Compound & Case & Theory & Remark & Result \\
\hline
bond scission of adsorbed NH$_{2}$NH that gives NH$_{2}$N* and H* on rhodium (111) & - & harmonic transition-state theory on r2SCAN+rVV10//rev-vdW-DF2 & the same calculation in rev-vdW-DF2 missed its lab check on barriers; the slab's lower magnetic state isn't used & base-10 logarithm of the forward reaction rate constant in s⁻¹ at 200 °C 1.3; base-10 logarithm of the forward reaction rate constant in s⁻¹ at 300 °C 3.5; base-10 logarithm of the forward reaction rate constant in s⁻¹ at 400 °C 5.0; log10 of the reverse rate constant in s⁻¹ at 300 °C, per site at unit coverages 0.8 \\
surface reaction BOC(CH$_{3}$)(CHC(CH$_{3}$)(O))(ads) → acac(ads) + B(ads) on Ru(10$\bar{1}$5) & acac: acetylacetonate & harmonic transition-state theory on r2SCAN+rVV10//rev-vdW-DF2 & the same calculation in rev-vdW-DF2 missed its lab check on barriers & base-10 logarithm of the forward reaction rate constant in s⁻¹ at 200 °C 4.5; base-10 logarithm of the forward reaction rate constant in s⁻¹ at 300 °C 6.0; base-10 logarithm of the forward reaction rate constant in s⁻¹ at 400 °C 7.0; log10 of the reverse rate constant in s⁻¹ at 300 °C, per site at unit coverages 5.3 \\
the reaction Ni(EtCp)2* → Ni(cyclo[C(CHCH3)CHCHCHCH])(EtCp)* + H* on Al/Ni-terminated NiAl(110) & - & harmonic transition-state theory on r2SCAN+rVV10//rev-vdW-DF2 & the same calculation in rev-vdW-DF2 missed its lab check on barriers & base-10 logarithm of the forward reaction rate constant in s⁻¹ at 200 °C 2.2; base-10 logarithm of the forward reaction rate constant in s⁻¹ at 300 °C 3.9; base-10 logarithm of the forward reaction rate constant in s⁻¹ at 400 °C 5.2; log10 of the reverse rate constant in s⁻¹ at 300 °C, per site at unit coverages 0.6; log10 of the reactive sticking coefficient at 300 °C -6.4 \\
*MoO(HCl)(NH)Cl$_{3}$ → *MoO(NH)Cl$_{3}$ + *HCl on β-Mo$_{2}$N(001) (Mo/N-terminated) & - & harmonic transition-state theory on RPBE//rev-vdW-DF2 & no saddle, as the path falls straight to the products & base-10 logarithm of the forward reaction rate constant in s⁻¹ at 200 °C 13.0; base-10 logarithm of the forward reaction rate constant in s⁻¹ at 300 °C 13.1; base-10 logarithm of the forward reaction rate constant in s⁻¹ at 400 °C 13.1; log10 of the reverse rate constant in s⁻¹ at 300 °C, per site at unit coverages 0.1 \\